When the Ge-vacancy pair (Ge_Al–V_Al) in wurtzite aluminum nitride (P6₃mc, No. 186) (charge -1, spin 1/2, about Cs symmetry, nucleus: N with 3 Al at 1.79 to 1.80 Å, 3.4 Å from the atom with the most spin, mean of 2 alike) is calculated with HSE06 (remark: the sign means little, as η is near 1), the quadrupolar coupling constant CQ for nitrogen-14 is -0.49 MHz and the EFG asymmetry parameter η is 0.99. We ran r2SCAN on HSE06 geometries on the Be-C pair (Be_B–C_N) in hexagonal boron nitride (at the measured lattice, charge 0, spin 1, about C2v symmetry, nucleus: N with 3 B at 1.44 to 1.46 Å, 2.4 Å from the atom with the most spin, mean of 2 alike) (remark: the ground state is unsure) and found that its quadrupolar coupling constant CQ for nitrogen-14 is 0.17 MHz and its integrated spin magnetization in the atom's Voronoi volume is 0.082 electrons.